r2SCAN gives BaSr2Cu3O6 in P4/mmm, #123 a magnetic moment of 0.0 μB/atom.
r2SCAN+U+rVV10 gives MnF5 in Pbcm a mean spins with what they induce (Mn) of 2 μB.
r2SCAN gives CaTeF6 in C2/m a mean Bader charge (Ca) of 1.72 e, a mean Bader charge (Te) of 2.82 e and a mean Bader charge (F) of -0.76 e.
r2SCAN gives BaCu13 in Fm-3c a nearest neighbours (Cu–Cu) of 2.47 Å and a nearest neighbours (Ba–Cu) of 3.40 Å.
r2SCAN predicts that Mg12PdIn3 in P4/mmm has a colour CIELAB (L*) of 92, a colour CIELAB (a*) of 2, a colour CIELAB (b*) of 1 and a colour CIELAB (C*) of 2.
r2SCAN+U gives KGdCoO3 in Cmcm, #63 a magnetisation of 0.47 T.
r2SCAN predicts that Zr2Co in I4/mcm, #140 has a field gradient Vzz (Zr) of 9.08 ×10²¹ V/m², a field gradient's asymmetry (Zr) of 0.77, a quadrupole coupling size (Zr) of 38.7 MHz, a highest NQR line (Zr) of 10.6 MHz, a field gradient Vzz (Co) of -2.29 ×10²¹ V/m² and a field gradient's asymmetry (Co) of 0.13.
r2SCAN predicts that Ba3PtO5 in P4/mbm has a theoretical band gap with spin-orbit coupling of 0.00 eV.
r2SCAN gives Ca3Au2Al4 in C2/m, #12 a mean Bader basin volume (Ca) of 14.8 Å³, a mean Bader basin volume (Au) of 39.0 Å³ and a mean Bader basin volume (Al) of 21.1 Å³.
r2SCAN+U gives Cs2PuBr4F2 in P-1, #2 a theoretical band gap of 1.3 eV.
r2SCAN gives the Mössbauer signal from 121Sb nuclei in CaLaNi2Sb2 in P63/mmc, #194 an isomer shift against InSb (Sb) of 2.07 mm/s, a quadrupole coupling (Sb) of 1.40 mm/s, a field gradient Vzz (Sb) of -3.20 ×10²¹ V/m² and a field gradient's asymmetry (Sb) of 0.00.
r2SCAN+SOC gives V3Mn4Co in P4/mmm, #123 an orbital moments (spins along c, Co) of 0.055 μB and an orbital moments (spins along a, Co) of 0.053 μB.
r2SCAN+rVV10 predicts that Y3FeTe in P21/m, #11 has a field gradient Vzz (Fe) of 3.37 ×10²¹ V/m², a field gradient's asymmetry (Fe) of 0.54, a field gradient Vzz (Te) of -7.77 ×10²¹ V/m² and a field gradient's asymmetry (Te) of 0.28.
r2SCAN+rVV10 predicts that BaCuSbSe3 in P21/m has a distance to the next valence band of 0.12 eV.
r2SCAN+rVV10 predicts that GaSe2 in P-1 has a theoretical least direct gap of 0.89 eV.
r2SCAN gives CdSe in Fm-3m a reflectance (450 nm) of 36 %, a reflectance (550 nm) of 35 %, a reflectance (633 nm) of 32 % and a reflectance (650 nm) of 32 %.